First-principles data

formula & space group & system & theory & remark & result \\
\hline
gas-phase dissociation OSiMe3 → SiMe3 + O & - & parent molecule: trimethylsiloxyl radical & CCSD(T)//ωB97X-D3(BJ) & not checked against measurements & bond dissociation energy (BDE) at 0 K 4.90 eV \\
W & Im-3m & Cd on W's site at the top of the slip by 1/2[1-11] on (110) & r2SCAN & not checked against measurements; the reference site may not be converged & segregation energy at the site closest to the fault plane (negative = bound) -0.965 eV; change in fault energy per 1% of sites, estimated for a dilute random solid solution -44.1 mJ/m² \\
amorphous In-Ga-Zn oxide (In:Ga:Zn = 1:1:4) & - & O atom (bonded to 1 Ga and 3 Zn; 2.90 Å from the defect) at interstitial H (charge -1; as a hydroxyl; nearest metals Zn at 2.5 Å, Zn at 2.6 Å, In at 2.7 Å, In at 2.8 Å and Zn at 2.9 Å) & r2SCAN & not checked against measurements; a learned potential made the glass; it may ionize in a larger cell; metals trap two of the electrons, and in HSE06 such forms are almost never as stable as charge +1; without the cell's charged background, about 0.2 eV higher per unit of positive charge; with the core hole its sign may differ & initial-state O 1s core-level shift (CLS) from the mean O binding energy in the defect-free film -0.20 eV; initial-state chemical shift of the O 1s XPS binding energy from the same atom's defect-free value -0.07 eV \\
the gas-phase reaction NbI → Nb + I & - & - & ωB97M(2)//PBE0-D3(BJ) & not checked against measurements; spin-orbit coupling is treated only roughly & reaction enthalpy for bond cleavage at 298 K 308.0 kJ mol⁻¹ \\
H-covered GaN(0001), strained by +3.0% in its plane & - & reaction H* + H* → H2(g) (recombinative desorption) at two neighbouring top atoms (Ga-H and Ga-H), 3/4 ML H, 1.11 nm² supercell & r²SCAN+rVV10 & - & zero-point correction to the activation barrier -0.09 eV; zero-point correction to ΔE_rxn, to the separated products -0.14 eV \\
non-crystalline Si3N4 with 4.3 surface NH2 and 4.3 surface NH per square nanometer & - & reaction [C6H4N3]* + MoCl5 → Cl* + [C6H4N3]MoCl4 at a full inhibitor layer of benzotriazole (bound by benzotriazole + NH2* → C6H4N3* + NH3; 3.4 per nm²), less one molecule per cell,, 1.16 nm² surface unit cell & r²SCAN+rVV10 & not checked against measurements; its edge-sharing tetrahedra may be unusually reactive; one patch of a glass that a learned potential made; the slab has a lower form & transition-state energy relative to the separated reactants -0.16 eV; reaction barrier from the adsorbed state 1.09 eV; adsorbed-product state energy with respect to the isolated reactants -0.75 eV; ΔE_rxn (separated reactants → separated products) 0.26 eV \\
(101)-oriented α-cristobalite SiO2 with surface concentrations of 2.4 × 10¹⁴ OSi(CH3)3/cm² and 2.4 × 10¹⁴ OH/cm² & - & Si atom (in C3H9Si; bonded to 3 C, and to O of the surface) of the adsorbed product of the step O-H* + SiMe3(NMe2) → O-SiMe3* + HNMe2, θ = 0.61 nm⁻² & PBEsol ΔSCF on r²SCAN+rVV10 geometries & not checked against measurements; one of several forms of this termination; the product may have lower forms & binding-energy shift ΔE_B of the Si 2p3/2 level from that of Si bound to N and 3 C in gaseous (CH3)3SiN(CH3)2 -0.27 eV \\
theta-Al2O3 & - & Hf(Al) center, global-minimum configuration found for each charge state & DD-r²SCAN & not checked against measurements & trap level E_t − E_v (0/-) 7.24 eV; pressure coefficient of ε(0/-1) − E_V 5 meV/GPa; d[E_C − ε(0/-1)]/dP 40 meV/GPa \\
reaction Ru(dmbd)(CO)3* → Ru(CH3C(CH)C(CH2)CH3)(CO)3* + H* on Ru(0001) precovered with 10.1 H per nm² & - & 1.59 nm² cell, dmbd: 2,3-dimethylbutadiene & r²SCAN+rVV10//rev-vdW-DF2 & the same calculation in rev-vdW-DF2 missed its lab check on clean surfaces' barriers; the search may have missed a lower arrangement of the layer & forward activation barrier from the adsorbed reactant 0.67 eV; transition-state energy referenced to the vapor-phase reactant -2.97 eV \\
bond cleavage in H2* to give 2 H* at the IrSi(011) surface terminated by Si atoms (Miller indices for b < a < c) & - & - & rev-vdW-DF2 & the saddle is mainly another motion than the bond's breaking & H–H distance at the transition state (breaking bond) 0.79 angstrom; rigid-slab imaginary frequency at the first-order saddle point, given as a positive number 466 1/cm; transition-state net Bader charge of the adsorbate 0.01 e; zero-point energy contribution to the forward activation barrier 0.01 eV \\
gas-phase dissociative electron attachment e⁻ + HfCpF2 → HfF2⁻ + Cp & - & - & r²SCAN-D4//ωB97X-D3(BJ) & not checked against measurements & thermochemical threshold E_th(0 K) 3.57 eV \\
Nb_Li defect at the (11-20) 180° domain wall in R3c LiTaO3 & - & Y wall, defect charge +4 e, site (0.25, 0.25, 0.25) of the paraelectric rhombohedral parent cell, A_wall = 81 Å² per defect & r²SCAN+rVV10 & not checked against measurements; the periodic cell distorts the wall's potential step; uncorrected for its images' field, which can attract the wall & barrier to the wall stepping through the defect in the more favourable direction 1.050 eV; E_b (wall step through the defect, harder direction) 1.069 eV; E_a for domain-wall motion past the defect (overall, easy direction) 1.069 eV; ΔE_barrier for the DW to pass the defect, overall, harder direction 1.113 eV \\
monoclinic HfO2 & - & Na(Hf) center, total spin moment of 1 μB in the 0 charge state and 0 μB in the -1 charge state, with a metastable structure in the -1 charge state & r2SCAN & this method missed its lab check & trap level E_t − E_v (0/-) 0.73 eV; trap depth E_c − E_t (0/-) 3.85 eV \\
amorphous oxide with a metal composition of In:Ga:Zn = 4:2:3 & - & O atom (neighbours Zn at 2.00 Å (which has 4 O), Zn at 2.04 Å (4 O), Zn at 2.05 Å (4 O), In at 2.11 Å (4 O)), quenched sample no. 4, free of defects & r²SCAN ΔSCF & not checked against measurements; a learned potential made the glass & ΔBE(O 1s) relative to the O mean in the defect-free film 0.21 eV \\
Cd-doped m-HfO2 (P21/c), 6.25 cat% Cd, with 3.12% compensating O vacancies & - & fully relaxed, single Hf30Cd2O62 SQS & LDA & not checked against measurements & minimum pseudocubic lattice parameter 5.072 angstrom; pseudocubic lattice parameter b_pc, with a_pc ≤ b_pc ≤ c_pc 5.123 angstrom; long-axis lattice parameter of the pseudocubic cell 5.244 angstrom \\
polar Pca2₁ phase of ZrO2 with 12.5 cat.% Al and F on 6.25% of anion sites & - & unstressed, one Zr28Al4O60F4 special quasi-random structure, single-domain, long axis labelled 1, positive 3 along the polarization relative to the fluorite parent phase & PBEsol & not checked against measurements; the polar phase is strongly distorted; a more distorted form of the stress-free polar phase is lower; uncertain, as one strain is very soft & piezoelectric charge constant d33 -5.5 pm/V; piezoelectric charge constant d31 -11.2 pm/V; piezoelectric charge constant d32 -2.1 pm/V; piezoelectric charge constant d15 -14.5 pm/V; piezoelectric charge constant d24 8.3 pm/V \\
single Si atom adsorbed on Cu(100) & - & - & transition-state theory on RPBE with r²SCAN+rVV10's prefactor & the same calculation in r2SCAN+rVV10 missed its lab check on barriers & jump rate per path along the easiest diffusion direction at 25 °C 0.017 s⁻¹; jump rate per path along the easiest diffusion direction at 100 °C 14 s⁻¹; jump rate per path along the easiest diffusion direction at 250 °C 33000 s⁻¹; jump rate per path along the easiest diffusion direction at 400 °C 2.4e+06 s⁻¹ \\
pre-reactive complex of MoO2Br2 and CH3OH in their gas-phase addition to form MoO(CH3O)(OH)Br2 & - & singlet state & r²SCAN-D4//ωB97X-D3(BJ) & not checked against measurements & relative enthalpy at 298 K (vs. separated reactants) -41.6 kJ mol⁻¹ \\
Ge-I & - & O(Ge) center, total magnetic moment 1 μB for q = -1 and 0 μB for q = -2 & DD-r²SCAN & it has rearranged away from the named sites; such values missed their lab check & vertical absorption energy for exciting an electron from the defect at charge -2 to the conduction band 0.27 eV; vertical emission energy for radiative capture of a hole by the defect in charge state -2 0.43 eV; vertical photoionization energy for hole emission from charge state -1 0.67 eV \\
Si-I & - & Ti(i) center, total magnetic moment 2 μB for q = +2 and 3 μB for q = +1 & HSE06 & this level is far from its measurements; such barriers missed their lab check, and real ones can be far lower & Marcus barrier for hole capture in charge state +1 0.02 eV \\
aqueous-phase scission of the indium–nitrogen bond in InCl2(H2O)-NH2 (a molecular model for InN) by HBr & - & pathway with the new ligand coordinating to the metal first, 3 additional explicit waters, preformed etchant complex at 1 mol/L & ωB97M-V/SMD//B3LYP-D4 & this method missed its lab check; the change with temperature is unreliable; the metal has fewer neighbors than in many solids, so may react far more easily than its film; the metal may hold too few waters; ωB97M-V's barriers on metals are below measured ones & Gibbs free energy barrier at 80 °C (largest rise from the reactants or any preceding minimum) 52.1 kJ mol⁻¹; common logarithm of the transition-state theory (TST) rate per bond per second with 1 molar pre-associated etchant at 80 °C 5.2 \\
amorphous InGaZnO4 of low density (4.75 g/cm³) & - & Zn atom (bonded to 4 O at 1.95 to 2.01 Å), defect-free, quenched sample 6 & r²SCAN with semicore states & such values missed their lab check; a learned potential made the glass & electric quadrupole interaction constant C_Q(⁶⁷Zn) 32.9 MHz \\
gaseous RhBr(CO)2 & - & name: bromodicarbonylrhodium & binary-encounter-Bethe (BEB) theory on Hartree-Fock orbitals with an ωB97M-V threshold & not checked against measurements; Hartree-Fock's electronic state may differ from DFT's & maximum total electron ionization cross section σ_max 13.6 Å²; electron energy at the peak of the ionisation cross section 82 eV \\
surface reaction Al(N(CH3)2)2(ads) + TiI4(ads) → Al(N(CH3)2)2I(ads) + TiI3(ads) on Al-terminated γ-TiAl(110) & - & - & rev-vdW-DF2 & this method missed its lab check; an adsorbed state has a lower form, perhaps behind a barrier; the program warned about an electronic state; close to its periodic image, so may depend on the cell's size; a lower minimum lies just before the saddle; the top lies below the separated reactants or products & E_a relative to separately adsorbed reactants -1.32 eV \\
the reaction Mo(CH2CCH2)Cp(CO)2* → MoCp(CO)2* + CH2CCH2* on Mo(111) & - & - & harmonic transition-state theory on RPBE//rev-vdW-DF2 & - & log10(k_1/s⁻¹), forward step, T = 200 °C 6.9; log10(k_1/s⁻¹), forward step, T = 300 °C 8.1; log10(k_1/s⁻¹), forward step, T = 400 °C 8.8; 300 °C reverse rate constant per site at unit coverages, log10(k/s⁻¹) 6.9 \\
clean Si(001)-2×1, with its top layer of Ge & - & reaction P (second layer) + Ge (top layer) → P (top layer) + Ge (second layer) (direct exchange between the top two layers; the two bonded atoms swap places directly, with no adatom or vacancy to help), 2.36 nm² cell & transition-state theory on HSE06-D3(BJ)//r²SCAN+rVV10 & not checked against measurements; its electronic state is in doubt & decadic logarithm of the kinetic constant for passing over the barrier, k in s⁻¹, at 400 °C -2.4; decadic logarithm of the kinetic constant for passing over the barrier, k in s⁻¹, at 600 °C 1.2; decadic logarithm of the kinetic constant for passing over the barrier, k in s⁻¹, at 800 °C 3.5; decadic logarithm of the kinetic constant for passing over the barrier, k in s⁻¹, at 1000 °C 5.0 \\
antipolar orthorhombic (Pbca) ZrO2 co-doped with 12.5 cat.% Y and 12.5 cat.% Ta & - & fully relaxed, single Zr24Y4Ta4O64 SQS & r²SCAN+rVV10 & not checked against measurements & theoretical VBM–CBM gap (counting any defect levels) 3.95 eV \\
AlN & #186 & wurtzite-type, shear along [1-100] on (0001) superimposed on a constant 4 GPa hydrostatic pressure, other stresses relaxed, stress and strain excluding the hydrostatic preload & r2SCAN & - & enthalpy change on shearing to 1.4% strain at constant pressure 0.8 meV atom⁻¹; enthalpy change on shearing to 3.5% strain at constant pressure 4.9 meV atom⁻¹; enthalpy change on shearing to 7% strain at constant pressure 19.3 meV atom⁻¹; enthalpy change on shearing to 10.5% strain at constant pressure 42.5 meV atom⁻¹; enthalpy change on shearing to 14% strain at constant pressure 73.6 meV atom⁻¹; enthalpy change on shearing to 17.5% strain at constant pressure 111.4 meV atom⁻¹ \\
3C-SiC & #216 & In(Si) center, [defect] = 1×10²⁰ cm⁻³, q = -1, ignoring scattering from mobile carriers & HSE06 (partly with r²SCAN force constants) + T-matrix and Boltzmann transport & the same calculation in r2SCAN missed its lab check on dopants that give free carriers; the defect's scattering is probably a little low; may not be converged in the phonon mesh; from a small supercell, whose images affect the defect strongly & k_L (T = 200 K) 278 W/(m·K); k_L (T = 400 K) 175 W/(m·K); k_L (T = 600 K) 128 W/(m·K) \\
the aqueous conversion of [Mn(NH3)3(OH)(H2O)]⁺ (trigonal bipyramidal, sextet) to [Mn(NH3)3(OH)]⁺ (tetrahedral, sextet) & - & balanced by liquid water & LC-ωPBE-D3(BJ)/SMD//B3LYP-D4 with no outer waters & not checked against measurements & standard-state Gibbs free energy change (25 °C) -7.0 kJ mol⁻¹ \\
Lu6Ni2Ga & #71 & relaxed using the r2SCAN functional, a the shortest axis and c the longest & LAK & - & ballistic conductance per unit area across the (111) plane 0.229 ×10¹⁵ S/m² \\
the gas-phase dissociation SiH2(py)⁺ → SiH(py) + H⁺ & - & py: pyridine & ωB97M-V//ωB97X-D3(BJ) & not checked against measurements & E_diss at 0 K 10.05 eV \\